Simulation summary

wurtzite GaN (P63mc, hexagonal), V_Ga–S_N complex, charge 0, spin 1, about C1 symmetry, nucleus: Ga with 4 N at 1.92 to 1.95 Å, 1.93 Å from the atom with the most spin; HSE06 (remark: the isotropic part lacks core polarization); gallium-69 contact hyperfine constant: -50.9 MHz; Ga-69 dipolar hyperfine constant A_dip (A∥ = A_iso + 2A_dip): 0.50 MHz
rutile (TiO2), Pt_Ti defect, net spin 1 μB at charge +1 and 0 μB at charge 0; r²SCAN (remark: depends on the cell's size; this method missed its lab check); (1+/0) charge transition level above the VBM: 0.22 eV; (1+/0) charge transition level below the CBM: 2.00 eV
the gas-phase dissociative electron attachment e⁻ + GaMe3(py) → GaMe2(py) + CH3⁻, py: pyridine; B2GP-PLYP-D3(BJ)//ωB97X-D3(BJ) (remark: not checked against measurements); E_th (thermochemical, 0 K): 3.17 eV
GaAl3P4 (P-43m), Hf on Al's site, an ordered alloy, in the growth that favours it most, with chemical potentials relative to the elements of -1.82 eV for Hf and -0.44 eV for Al; r2SCAN with HSE06 band edges + a polaron self-interaction correction (remark: not checked against measurements); defect formation energy at the valence band maximum (q = 0): 2.66 eV
bare β-Si3N4(10-10), O atom (bonded to H and C) of intact adsorbed acetic acid, coverage 0.76 per nm²; HSE06 ΔSCF on r2SCAN+rVV10 geometries (remark: its lab check passed, but had no case like this; at best metastable, as a reacted form is lower; a bond of the surface opens); E_B(O 1s) (adsorbate-free surface E_vac = 0, calibrated to one experimental line): 538.07 eV
Hf on Al's site near the interface of amorphous HfO2 on amorphous Al2O3, 5.1 Å into the amorphous Al2O3 from interface 1, at a site bonded to 5 O, Fermi level at the VBM of amorphous HfO2, against hcp Hf and fcc Al; HSE06 (remark: one site in one model; a hybrid's energy for a metal is a doubtful reference; not checked against measurements); formation energy of the defect with charge q = +1: -4.57 eV
gas-phase dissociation Pd(OH)(Me-amd)⁻ → Pd(OH) + Me-amd⁻, Me-amd: N,N'-dimethylacetamidinato; ωB97M-V//ωB97X-D3(BJ) (remark: not checked against measurements); D(0 K): 2.34 eV
anatase TiO2 with 3 B for Ti and 1 interstitial B in 12 formula units, lowest arrangement found, stress-free; HSE06 on r2SCAN+rVV10 geometries (remark: the same calculation in r2SCAN+rVV10 missed its lab check; the rutile cell is partly reconstructed; the rutile cell can't hold a distortion that may lower it; these methods wrongly put other TiO2 phases below rutile); total energy with respect to the rutile phase: -41.8 meV per formula unit
indium gallium oxide (amorphous, 1 In per 5 Ga), O atom (bonded to 1 In and 2 Ga at 1.82 to 2.14 Å) (the lower in coupling of 2 such), defect-free, quenched sample 6; r2SCAN with semicore states (remark: such values missed their lab check; a learned potential made the glass); electric quadrupole coupling constant C_Q of the O-17 nucleus: 5.27 MHz
the reaction HfCpNCl2* → HfCpCl2* + N* on Hf/N-terminated HfN(100); rev-vdW-DF2 (remark: this method puts whole depositions too far uphill); reaction energy with each species adsorbed separately: 1.86 eV
initially bare Ge(100), with buckled dimers (p(2×2)), then modified (added HF: 4.7 per nm²), recoil ejection of F from the surface, kick along the outward normal to the F atom, which has 1 F-Ge bond to the surface and is outermost, 1.28 nm² cell at 0 K, one trajectory after a recoil of 5.554 eV; r2SCAN molecular dynamics; maximum force opposing ejection of the F atom: 3.45 eV/Å; outward normal displacement of F at peak force: 0.45 Å; angle between the flight direction and the surface normal as the F comes clear: 4 °; surface-parallel component of the F kinetic energy at escape: 0.00 eV; substrate kinetic energy as the fluorine atom escapes from the surface: 0.15 eV; maximum slab-atom displacement d_max as the F clears the surface: 0.32 Å
indium zinc oxide (amorphous, 1 In per 5 Zn), H atom (neighbours Zn at 1.74 Å (which has 3 O), In at 2.00 Å (5 O); nearest O at 2.67 and 2.87 Å) at an O vacancy holding one H (charge +1; as H on metal; the missing O was bonded to 2 In and 1 Zn; nearest metals Zn at 2.0 Å, In at 2.1 Å, In at 2.5 Å, Zn at 2.8 Å and Zn at 3.2 Å); r²SCAN (remark: such values missed their lab check, which had only other elements; a learned potential made the glass); NQCC C_Q for ²H: 0.055 MHz; electric field gradient asymmetry parameter: 0.17